DFT results

formula	symmetry	system	method	remark	result
3C-silicon carbide	F-43m	lanthanum replacing carbon, charge +3, La relaxed off the site, no free-carrier scattering, 1e20 defects/cm³	HSE06 (partly with r2SCAN force constants) + T-matrix and Boltzmann transport	the same calculation in r2SCAN missed its lab check on dopants that give free carriers; from a small supercell, whose images affect the defect strongly	average inverse relaxation time for phonon-defect scattering at 2 THz (mass term only) 1.9 ns⁻¹; average inverse relaxation time for phonon-defect scattering at 3 THz (mass term only) 17 ns⁻¹; average inverse relaxation time for phonon-defect scattering at 4 THz (mass term only) 170 ns⁻¹; average inverse relaxation time for phonon-defect scattering at 6 THz (mass term only) 230 ns⁻¹; average inverse relaxation time for phonon-defect scattering at 8 THz (mass term only) 76 ns⁻¹; average inverse relaxation time for phonon-defect scattering at 12 THz (mass term only) 75 ns⁻¹
the gas-phase dissociative electron attachment e⁻ + MoCl3(NH2) → MoCl3⁻ + NH2	-	-	ωB97M-V//ωB97X-D3(BJ)	not checked against measurements	thermodynamic energy threshold E_thr at 0 K 0.49 eV
a-InGaZnO (In:Ga:Zn = 3:2:1) with one O atom replaced by N	-	at an O site originally bonded to Ga at 2.00 Å, In at 2.15 Å, In at 2.17 Å, In at 2.23 Å, Fermi level at the conduction band minimum, against ½N2 and ½O2	HSE06	a learned potential made the glass; not checked against measurements, and a related check on crystals missed; a single hole may be bound too weakly; one site in one model	E_f (q = 0) 5.08 eV
Cd:HfO2 in the non-polar Pbcn phase, with Cd on 6.25% of cation sites and compensating V_O on 3.12% of O sites	-	stress-free, one quasi-random Hf30Cd2O62 cell	HSE06 on r2SCAN+rVV10 geometries	not checked against measurements	total energy difference with respect to the polar Pca2_1 polymorph 48.3 meV per formula unit
the reaction Mo(NH)(OH)Cl2* → Mo(OH)Cl2* + NH* on Mo/N-terminated β-Mo2N(001)	-	-	harmonic transition-state theory on RPBE//rev-vdW-DF2	the program warned about an electronic state	log10 of the forward rate coefficient in s⁻¹ at 200 °C -2.8; log10 of the forward rate coefficient in s⁻¹ at 300 °C -0.1; log10 of the forward rate coefficient in s⁻¹ at 400 °C 1.9
aqueous cleavage of the Si-N bond of Si(NH2)3-NH2 (a cluster model of silicon nitride) by HO2⁻ (keeping its O-O bond)	-	3 further explicit waters, etchant at 1 mol/L, associative path	ωB97M-V/C-PCM//B3LYP-D4	this method missed its lab check; ωB97M-V's Si-N barriers are far below those from measured etch rates	Gibbs free energy of activation ΔG‡ at 25 °C for the greatest climb from the reactants or any previously reached minimum 62.2 kJ/mol; log10 of the reaction rate per bond in 1/s from the Eyring equation at 25 °C with 1 M etchant 1.9
silyl-transfer reaction Al(CH3)3 + SiHCl3 → Al(SiCl3)(CH3)2 + CH4 in the gas phase	-	-	transition-state theory with Eckart tunneling on ωB97M-V//ωB97X-D3(BJ)	not checked against measurements	log10 of the per-collision reaction probability at 100 °C in the high-pressure limit -21.8; log10 of the per-collision reaction probability at 200 °C in the high-pressure limit -18.4; log10 of the per-collision reaction probability at 300 °C in the high-pressure limit -16.1; log10 of the per-collision reaction probability at 400 °C in the high-pressure limit -14.4
the reaction PtCl2(CO)2(g) + 2 SiH3N(CH3)2(g) → PtSi(s) + 2 CH3NCH2(g) + SiCl2(g) + 2 CO(g) + 4 H2(g)	-	-	r2SCAN+rVV10//rev-vdW-DF2	this method missed its lab check, putting depositions too far uphill	ΔE_rxn (electronic) 2.99 eV; Gibbs free energy of reaction at 200 °C and 1 bar partial pressure of each gas -1.36 eV; Gibbs free energy of reaction at 300 °C and 1 bar partial pressure of each gas -2.13 eV; Gibbs free energy of reaction at 400 °C and 1 bar partial pressure of each gas -2.91 eV
amorphous multicomponent oxide with In, Ga and Zn cations in a mole ratio of 10:1:1	-	O atom (bonded to 3 In; 1.64 Å from the defect) at interstitial H (charge +1; as a hydroxyl; nearest metals In at 2.7 Å, In at 2.7 Å, In at 2.8 Å, In at 2.8 Å and In at 2.9 Å)	r2SCAN	such values missed their lab check; a learned potential made the glass	C_Q (e²qQ/h) of ¹⁷O 4.05 MHz; EFG tensor asymmetry 0.81
rutile SnO2	P42/mnm	F on O's site, charge +1, no free-carrier scattering, 1e20 defects/cm³, 300 K, relaxation-time approximation	HSE06 (partly with r2SCAN force constants) + T-matrix and Boltzmann transport	the same calculation in r2SCAN missed its lab check on dopants that give free carriers; the defect's scattering is probably a little low	phonon frequency at 50% thermal conductivity accumulation 2.9 THz; MFP below which phonons contribute 50% of the lattice thermal conductivity 83 nm
clean W(110)	-	reaction HfCp(NMe2)3 → C11H22HfN3* + H* (by C-H scission; HfCp(NMe2)3 = (cyclopentadienyl)tris(dimethylamido)hafnium) at a full inhibitor layer of 1-hexyne (bound by BuCCH → C6H9* + ½ H2; 5.4 per nm²), less one molecule per cell,, 1.48 nm² cell, gas at 10 Pa	transition-state theory on r2SCAN+rVV10	not checked against measurements; an unconfirmed saddle; with estimated vibrations	Arrhenius activation energy for reaction from the adsorbed state (250 °C) 2.25 eV; log10 of the first-order pre-exponential factor for reaction of the adsorbed species in s⁻¹ at 250 °C 8.2; log10 of the surface reaction rate constant relative to the adsorbed state, k in s⁻¹, T = 250 °C -13.5; log10 of the reaction probability per surface collision at 250 °C -27.3
gaseous Ir(Me-amd)(CO)2	-	Me-amd: N,N'-dimethylacetamidinato	ωB97M-V//PBE0-D3(BJ)	-	spin multiplicity 2S+1 of the electronic ground state 1
initially clean amorphous Al2O3 after adsorption of 9.9 HCl/nm²	-	1.11 nm² cell	RPBE//r2SCAN+rVV10	a rebuilt layer, which a real surface needn't reach; one patch of a glass that a learned potential made	ΔV_vac relative to the unmodified surface, referenced to the bulk-like potential in the slab interior 1.52 eV
gas-phase abstraction MoH2Cp2 + NH2 → MoHCp2 + NH3	-	-	ωB97M-V//ωB97X-D3(BJ)	this method missed its lab check on transition metals' reaction enthalpies	enthalpy change of the reaction at 298 K -170.4 kJ/mol; Gibbs free energy change for the reaction at 100 °C and 1 bar -173.3 kJ/mol; Gibbs free energy change for the reaction at 200 °C and 1 bar -173.6 kJ/mol; Gibbs free energy change for the reaction at 300 °C and 1 bar -173.9 kJ/mol; Gibbs free energy change for the reaction at 400 °C and 1 bar -174.0 kJ/mol
oxygen loss from adsorbed HCO (HCO* → CH* + O*) on the Ni/Si-terminated NiSi(010) slab with bulk axes b < a < c	-	-	RPBE//rev-vdW-DF2	-	activation energy from the adsorbed reactant 1.01 eV
β-silicon nitride	P63/m	chromium replacing silicon, charge -1, spin 3/2, about Cs symmetry, nucleus: Si with 4 N at 1.66 to 1.74 Å, 2.97 Å from the atom with the most spin, mean of 2 alike	DD-PBE0 on HSE06 geometries	-	∫(ρ↑ − ρ↓) dV over the atom's Voronoi cell 0.020 electrons
Sn in place of one Ru atom 0.8 Å below the stepped Ru(10-15) surface	-	-	rev-vdW-DF2	-	signed vertical distance of Sn above the clean slab's top atoms -0.16 angstrom; distance of Sn from the ideal lattice position 0.67 angstrom; Sn–Ru NN distance 2.77 angstrom; net Bader charge of Sn 0.40 e; max. host atom displacement 0.07 angstrom
amorphous multicomponent oxide with In, Ga and Zn cations in a mole ratio of 1:2:1	-	Zn atom (bonded to 4 O at 1.93 to 2.03 Å), defect-free, quenched sample 3	r2SCAN with semicore states	such values missed their lab check; a learned potential made the glass	C_Q (e²qQ/h) of ⁶⁷Zn 19.8 MHz
amorphous In-Ga-O with In:Ga = 3:1	-	Ga atom (neighbours O at 1.81, 1.82, 1.85 and 1.91 Å; nearest metal In at 3.05 Å; 3.91 Å from the defect) at interstitial H (charge +1; as a hydroxyl; nearest metals In at 2.8 Å, Ga at 2.9 Å, In at 2.9 Å, In at 3.1 Å and In at 3.1 Å)	LAK on r2SCAN geometries	such values missed their lab check; a learned potential made the glass; includes a lasting rearrangement of the glass	⁷¹Ga quadrupolar coupling constant C_Q 20.4 MHz; EFG tensor asymmetry 0.50
gaseous W(CO)4(PH3)⁺	-	doublet, cation of: tetracarbonyl(phosphine)tungsten	ωB97X-D3(BJ)	-	Hirshfeld atomic charge of W 0.26 e; minimum Hirshfeld charge on a single CO ligand 0.07 e; most positive Hirshfeld charge on a single CO ligand 0.13 e; q_Hirshfeld(PH3) 0.37 e; Hirshfeld spin on W 0.68; minimum Hirshfeld spin population of an individual coordinated CO 0.01
H:Ge(100)-(2×1) with one Ge–H bond per dimer atom	-	ordered monolayer of the alkene C20H40 (Ge-H* + R-CH=CH2 → Ge-CH2CH2R*, R = octadecyl), 3.13 molecules per nm², 1 per cell	optB88-vdW on rev-vdW-DF2 geometries	not checked against measurements	energy change per molecule on reaction of the gas with the uncoated surface (negative if energy is released) -3.50 eV
orthorhombic TiSi2 (titanium disilicide)	Fddd	boron interstitial migration, at the highest saddle for diffusion in three dimensions, B next to 4 Si and 1 Ti, host Si displaced off the lattice sites	r2SCAN	-	minimum B-Si distance 1.91 angstrom; minimum B-Ti distance 2.12 angstrom; distance from B to the nearest ideal Si lattice site (vacant) 1.15 angstrom; jump length λ of the boron atom 2.42 angstrom
(21-33) twin-matrix interface in HCP osmium	-	-	r2SCAN	-	d_min(Os-Os) 2.48 angstrom
amorphous Ga-Zn-O with Ga:Zn = 1:5	-	O atom (bonded to 1 Ga and 3 Zn; 3.35 Å from the defect) at an O vacancy holding two H (charge 0; as two H on metals; the missing O was bonded to 2 Ga and 1 Zn; nearest metals Ga at 1.7 Å, Zn at 1.9 Å, Ga at 2.9 Å, Zn at 3.4 Å and Zn at 3.6 Å)	r2SCAN	such values missed their lab check; a learned potential made the glass; includes a lasting rearrangement of the glass; the sign means little, as η is near 1	C_Q (e²qQ/h) of ¹⁷O 2.39 MHz; EFG tensor asymmetry 0.96
gas-phase reaction VCl3Br → VCl3 + Br	-	-	a collision-limit estimate on r2SCAN-D4//PBE0-D3(BJ)	not checked against measurements	log10(k∞,max/s⁻¹) at 200 °C -13.6; log10(k∞,max/s⁻¹) at 300 °C -8.4; log10(k∞,max/s⁻¹) at 400 °C -4.7
(B, Y)-codoped w-AlN with B on 16.7% and Y on 16.7% of cation sites	-	stress-free, one quasi-random Al32B8Y8N48 cell	r2SCAN+rVV10	this method missed its lab check	basal-plane high-frequency permittivity ε∞,11, 3 ∥ c 4.94; out-of-plane optical dielectric constant (parallel to c) 5.00
gaseous hexafluorobutadiene (C4F6)	-	F atom (bonded to C; F-C 1.35 Å; one of 2 alike), isolated molecule	PBEsol ΔSCF on r2SCAN+rVV10 geometries	-	F 1s CEBE (vs. vacuum, calibrated to one measured line) 693.70 eV; F 1s core-electron binding energy shift (ΔCEBE) relative to F bound to H in an isolated HF molecule -0.61 eV
gaseous SnEt4	-	name: tetraethyltin	binary-encounter-Bethe (BEB) theory on Hartree-Fock orbitals with an ωB97M-V threshold	not checked against measurements	Maxwellian electron-impact ionization rate coefficient at Te = 2 eV 9.4e-16 m³/s; Maxwellian electron-impact ionization rate coefficient at Te = 3 eV 6.5e-15 m³/s; Maxwellian electron-impact ionization rate coefficient at Te = 5 eV 3.9e-14 m³/s; Maxwellian electron-impact ionization rate coefficient at Te = 10 eV 1.9e-13 m³/s
cubic C (carbon)	Fd-3m	vacancy next to interstitial hydrogen, charge -2, spin 1/2, about Cs symmetry, nucleus: C with 4 C at 1.54 to 1.56 Å, 2.45 Å from the atom with the most spin, mean of 2 alike	HSE06	-	¹³C Fermi contact term a 25.4 MHz; dipolar part of the ¹³C hyperfine interaction, (A∥ − A_iso)/2 3.15 MHz; ∫(ρ↑ − ρ↓) dV over the atom's Voronoi cell 0.025 electrons; PAW-sphere s spin population of the atom 0.004 electrons; Np↑ − Np↓ in the atom's PAW sphere 0.015 electrons
AlN (aluminum nitride)	-	zinc replacing aluminum, in its lowest form at each charge	r2SCAN	not checked against measurements	relaxation volume in charge state 0 3.4 Å^3; dE_f/dε for biaxial strain in the (001) plane, tension positive, q = 0 -126 meV/%; strain coefficient of the formation energy for uniaxial stress along [100], tension positive, charge state q = 0 -45 meV/%
[Sr(OH)2(H2O)6] in aqueous solution	-	distorted square antiprismatic, singlet	B3LYP-D4/C-PCM with no outer waters	-	highest harmonic frequency 3848 1/cm
bare Ru(0001) against SiOCH (modelled by methylated amorphous SiO2 with 2.8 Si-CH3 and 1.4 OH per nm²)	-	initial uptake of (1,3-cyclohexadiene)(p-cymene)ruthenium after the inhibitor acetic acid (100 Pa; a full layer wherever it stays), precursor at 10 Pa	transition-state theory on optB88-vdW//r2SCAN+rVV10 (no better than guessing on published processes)	r2SCAN+rVV10 missed its lab check on sticking probabilities; first steps on ideal surfaces, not a film's selectivity; one patch of a glass that a learned potential made; the limits are for a further step that takes 1 s or no time; the slab may have a lower form; this approach missed its lab check on selectivity; uptake on Ru(0001) is rough; uptake on SiOCH is rough	lower bound on log10(r_uptake on Ru(0001) / r_uptake on SiOCH) at 350 °C -11.2; upper bound on log10 of the uptake-rate ratio, Ru(0001) to SiOCH, at 350 °C -8.9